First-principles data

r2SCAN+rVV10 run on ZrTaCN in P3m1 finished: density of electronic states g(E) within roughly 0.2 eV on either side of the Fermi level = 0.199 states/eV per atom, average Fermi velocity = 5.428 10⁵ m/s
PBE run on TaMoN2 in P-3m1, #164 finished: density of electronic states g(E) within roughly 0.2 eV on either side of the Fermi level = 0.393 states/eV per atom
RPBE+SOC run on niccolite (nickel monoarsenide), (0001)-plane biaxial strain: -2.4%, cell clamped out of plane finished: density of electronic states g(E) within roughly 0.2 eV on either side of the Fermi level = 0.516 states/eV per atom
LDA run on NbN in Fm-3m finished: density of electronic states g(E) within roughly 0.2 eV on either side of the Fermi level = 0.501 states/eV per atom